HSE06 predicts that Cl on N's site in amorphous Si3N4 (mean over sites) (remark: this method missed its lab check in oxides; a learned potential made the glass) has a vertical level above valence band (charge +1 to 0) of 2.86 eV and a vertical level below conduction band (charge +1 to 0) of 1.38 eV.